DFT results

Task: estimate the TM result for monoclinic CuInSeS (space group Cc, #9) (remark: doubtful: it includes the strain energy of another functional's geometry).
Answer: ΔHf -0.41 eV per atom

Task: estimate the DFT (LDA) result for RuBiAs (space group P21/c) (remark: doubtful: it includes the strain energy of another functional's geometry).
Answer: ΔHf -0.11 eV per atom

Task: estimate the DFT (r2SCAN) result for tetragonal Ti8Ta4Co3Ni (space group I4/mmm, #139).
Answer: ΔHf -0.15 eV per atom

Q: What does DFT-PBEsol give for rhombohedral Ga4BAs4Sb (space group R3m, #160)?
A: The ΔHf is -0.05 eV per atom.